Calculated properties

HSE06 run on ordered Mg0.5Zn0.5La2 [P4/mmm, no. 123] (remark: doubtful: it includes the strain energy of another functional's geometry) finished: heat of formation = -0.15 eV/atom
PBEsol run on Ga3N2Sb [Cm] finished: heat of formation = -0.13 eV/atom
r²SCAN+D3(BJ)-ATM run on BiGaO3 [Cm, no. 8] finished: heat of formation = -1.71 eV/atom
MACE-MPA-0 (machine-learned potential) run on Zr3ZnGa3Ge2 [P-62m, no. 189] finished: heat of formation = -0.47 eV/atom
SevenNet-0 (machine-learned potential) run on SrSnO3 [Cmcm] finished: heat of formation = -2.21 eV/atom
MACE-MPA-0 (machine-learned potential) run on Sr2OsRuFe2Si4 [C222] (remark: not the ground state) finished: heat of formation = -0.46 eV/atom
r2SCAN run on Sc2CS [R3m, no. 160] finished: heat of formation = -1.49 eV/atom
revTPSS run on Ca2YZn3 [P4/mmm, no. 123] (remark: doubtful: it includes the strain energy of another functional's geometry) finished: heat of formation = -0.22 eV/atom